DFT results

low-density a-InGaZnO4 model with ρ = 5.53 g·cm⁻³, O atom (bonded to 1 In, 1 Ga and 1 Zn; 2.91 Å from the defect) at interstitial H (charge -1; as H on metal; nearest metals Zn at 1.6 Å, Zn at 1.7 Å, Zn at 2.9 Å, Zn at 3.1 Å and In at 3.3 Å) | HSE06 on r2SCAN geometries (remark: such values missed their lab check; a learned potential made the glass; usually not the lowest form at this charge) | quadrupole coupling C_Q of ¹⁷O 4.38 MHz